Calculated properties

crystal, symmetry, system, functional, remark, result
clean Ge(001)-2×1, -, "band of the Ge-Si stretch of SiH2 bonded to Ge and Si (one mode per cell) at the reacting site after the step Si2H6(g) → Si2H5* + H* (at neighbouring atoms of two dimers in one row (bare Ge and bare Ge)), 2.6 nm² cell", rev-vdW-DF2, the product may have lower forms, harmonic wavenumber 316 cm-1
β-Si3N4(0001) with 6.0 NH2 and 6.0 NH per nm², -, "band of the antisymmetric N-H stretch of weakly hydrogen-bonded NH2 bonded to Si (5 modes per cell) at the reacting site before the step N-H* + Hf(NEtMe)4 → N-Hf(NEtMe)3* + HNEtMe, 1.5 nm² cell", PBEsol, such values missed their lab check in r2SCAN+rVV10, harmonic wavenumber (intensity-weighted mean) 3509 cm-1
gaseous FeI3⁺, -, "quintet, rearranged, cation of: iron triiodide", ωB97X-D3(BJ), -, harmonic wavenumber (mode 1 of 6 in ascending order) 17 cm-1; harmonic wavenumber (mode 2 of 6 in ascending order) 26 cm-1; harmonic wavenumber (mode 3 of 6 in ascending order) 110 cm-1; harmonic wavenumber (mode 4 of 6 in ascending order) 112 cm-1; harmonic wavenumber (mode 5 of 6 in ascending order) 240 cm-1; harmonic wavenumber (mode 6 of 6 in ascending order) 351 cm-1
bixbyite diindium trioxide, -, "C–N complex (C_O–N_O), charge +3, C1 symmetry, local vibrational mode: the 5th highest of 7", r2SCAN, "its lab check passed, but had no case like this", harmonic wavenumber 765 cm-1; harmonic wavenumber (¹⁵N in place of ¹⁴N at the defect's N) 751 cm-1; harmonic wavenumber (¹³C in place of ¹²C at the defect's C) 764 cm-1
bare Si(001) slab with the (2×1) reconstruction, -, "band of the Si-H stretch of SiH bonded to Ge and two Si (one mode per cell) at the reacting site after the step Si2H6(g) → Si2H5* + H* (at the two atoms of one dimer (bare Si and bare Ge)), 2.4 nm² supercell", PBEsol, the product may have lower forms, harmonic wavenumber 2089 cm-1
α-cristobalite SiO2(101) with 4.9 single silanols per nm², -, "band of the Si-H stretch of SiH3 bonded to O (the lower in wavenumber of 2 such; one mode per cell) at the reacting site before the step O-SiH3* + H2O → O-SiH2(OH)* + H2 (earlier: SiH3(NiPr2) binds at O-H and loses NiPr2 as HNiPr2), 1.6 nm² cell", rev-vdW-DF2, such values missed their lab check in r2SCAN+rVV10, harmonic wavenumber 2127 cm-1
wurtzite ZnO, P63mc, "Sn on Zn's site next to interstitial H, charge +1, Cs symmetry, local vibrational mode: the 2nd highest of 4, a bend or wag of H across its bond to O", r2SCAN, -, harmonic wavenumber 909 cm-1; harmonic wavenumber (D in place of the defect's H) 673 cm-1; harmonic wavenumber (¹⁸O in place of ¹⁶O at an O 0.97 Å from the defect's H) 907 cm-1
hydroxylated m-HfO₂(-111) (2.3 terminal OH and 2.3 μ-OH per nm²), -, "band of the Hf-O stretch of OH bonded to Hf (one mode per cell) at the reacting site after the step O-H* + HfI4 → O-HfI3* + HI, 1.3 nm² supercell", rev-vdW-DF2, such values missed their lab check in r2SCAN+rVV10; the product may have lower forms, harmonic wavenumber 577 cm-1
α-Al2O3, R-3c, "C on Al's site next to a vacancy of Al, charge -3, C3 symmetry, local vibrational mode: the highest of 2, 2-fold degenerate", RPBE at r2SCAN's lattice, "its lab check passed, but had no case like this", harmonic wavenumber 1123 cm-1
4H-carborundum, -, "Ga–O complex (Ga_Si–Oᵢ), 4H polytype, charge +1, Cs symmetry, local vibrational mode: the 3rd highest of 3, mainly a stretch of Si-O, in a phonon gap", PBEsol at r2SCAN's lattice, "its lab check passed, but had no case like this", harmonic wavenumber 687 cm-1
wurtzite gallium mononitride, P6₃mc, "F–H complex (Fᵢ–Hᵢ), charge 0, Cs symmetry, local vibrational mode: the highest of 8, mainly a stretch of N-H", HSE06 at r2SCAN's lattice, -, harmonic wavenumber 3636 cm-1
AlN(10-10) passivated with one NH₂ group on every outermost Al and one H atom on every outermost N, -, "band of the scissor of NH2 bonded to Al (4 modes per cell) at the reacting site before the step N-H* + Hf(NMe2)4 → N-Hf(NMe2)3* + HNMe2, 0.9 nm² supercell", r2SCAN+rVV10, -, harmonic wavenumber (intensity-weighted mean) 1559 cm-1; harmonic wavenumber with D in place of H 1153 cm-1